DFT results

Compound  Space group  Functional  Density [g/cm³]  Energy above competing phases [meV/atom]  States at Fermi level [per eV per atom]
LiLaAs₂  P4/nmm  DFT-r2SCAN  5.57  23  0.20